Simulation summary

Task: estimate the r2SCAN+rVV10 result for a Mo atom (in Cl2MoO; bonded to O and 2 Cl, and to 2 Rh of the surface) of reacted MoOCl4 (split into Cl2MoO (on Rh) and 2 × Cl (on Rh)) on pristine rhodium (111) substrate (1.01 nm⁻² coverage) (remark: other products may be lower).
Answer: d(Mo–O) 1.74 Å, d_min(Mo–Cl) 2.27 Å, longest Mo–Cl bond 2.35 Å, min. Mo-Rh bond length (to surface) 2.31 Å, longest Mo–Rh bond length to the surface 2.65 Å and vertical distance above the highest heavy atom of the adsorbate-free surface 2.1 Å

Q: What does r2SCAN+rVV10 give for a surface Mo atom (bonded to O, H and 10 Mo; 1.2 Å below the adsorbate-free surface's top heavy atom; one of 2 alike) beside reacted SiH2(NHtBu)2 (split into C8H21N2Si (on O) and H (on Mo)) on Mo(110)-(2×1)-O (θ = 1/2, 3-fold hollow sites) (0.55 nm⁻² coverage) (remark: other products may be lower)?
A: The d(Mo–O) is 2.05 Å, the d(Mo–H) is 2.06 Å, the length of the shortest molybdenum–molybdenum bond is 2.60 Å and the max. Mo-Mo bond distance is 3.21 Å.